rhombohedral KLi₂As (space group No. 166) was studied in r2SCAN meta-GGA, where its direction-averaged hole mass m_h (harmonic mean) equals 0.407 m_e.
Within OFR2, PbPo (space group F-43m) (remark: doubtful: the gap is so narrow that the bands may be inverted) is found to have a direction-averaged hole mass m_h (harmonic mean) of 0.344 m_e.
Within DFT (PBEsol), K2PtTe2 (space group Cmc21) (remark: doubtful) is found to have a direction-averaged hole mass m_h (harmonic mean) of 1.600 m_e.
tetragonal Ba₂SeH₂ (space group No. 139) was studied in DFT (PBEsol), where its direction-averaged hole mass m_h (harmonic mean) equals 1.461 m_e, its G_Hill equals 18.56 GPa, its VRH-averaged elastic modulus E equals 47.84 GPa, its elastic constant C11 equals 79.80 GPa and its elastic constant C12 equals 14.95 GPa.
Within HLE17, orthorhombic ordered Cd₀.₂₅Zn₀.₇₅O (space group No. 38) is found to have a direction-averaged hole mass m_h (harmonic mean) of 0.844 m_e.
Within r2SCAN meta-GGA, rhombohedral Al₄BP₅ (space group No. 160) is found to have a direction-averaged hole mass m_h (harmonic mean) of 0.352 m_e.
Rb2AuI (space group R3m) was studied in mTASK (remark: doubtful), where its direction-averaged hole mass m_h (harmonic mean) equals 8.630 m_e.
Within r2SCAN meta-GGA, rhombohedral Na₂SrGeCl₆ (space group No. 146) (remark: doubtful) is found to have a direction-averaged hole mass m_h (harmonic mean) of 3.730 m_e.
Within DFT-LDA, tetragonal Cu₄TiSe₄ (space group No. 121) (remark: doubtful) is found to have a direction-averaged hole mass m_h (harmonic mean) of 1.079 m_e.
orthorhombic Br₃F (space group No. 36) was studied in PBEsol+D3, where its direction-averaged hole mass m_h (harmonic mean) equals 1.905 m_e.
tetragonal Ta₂AsPO₁₀ (space group No. 115) was studied in DFT (PBEsol) (remark: doubtful), where its direction-averaged hole mass m_h (harmonic mean) equals 1.977 m_e.
Within r2SCAN meta-GGA, orthorhombic ordered Mg₀.₂₅Zn₀.₇₅Se (space group No. 38) is found to have a direction-averaged hole mass m_h (harmonic mean) of 0.517 m_e, a Γ-point frequency of the computational cell's topmost phonon branch of 314.8 cm-1 and an enthalpy of mixing ΔH_mix from the P42/mnm end members MgSe and ZnSe of 11.59 meV atom⁻¹.
monoclinic Ba₃Sr₃S₂Se₄ (space group No. 5) was studied in r2SCAN meta-GGA, where its direction-averaged hole mass m_h (harmonic mean) equals 0.609 m_e, its Γ-point frequency of the computational cell's topmost phonon branch equals 200.0 cm-1 and its enthalpy of mixing ΔH_mix from the Immm end members Ba₃SSe₂ and Sr₃SSe₂ equals 16.82 meV atom⁻¹.
trigonal NaSnGaF₆ (space group No. 143) was studied in TASK (remark: doubtful), where its direction-averaged hole mass m_h (harmonic mean) equals 6.315 m_e.
orthorhombic K₂Mg₃SiP₄ (space group No. 21) was studied in DFT (PBEsol), where its direction-averaged hole mass m_h (harmonic mean) equals 0.903 m_e, its G_Hill equals 14.17 GPa, its VRH-averaged elastic modulus E equals 36.12 GPa, its Hill-averaged Poisson ratio equals 0.275 and its speed of sound (longitudinal, polycrystalline) equals 4.635 km/s.
Within DFT (PBEsol), rhombohedral CsNa₂InCl₆ (space group No. 146) (remark: doubtful) is found to have a direction-averaged hole mass m_h (harmonic mean) of 3.205 m_e.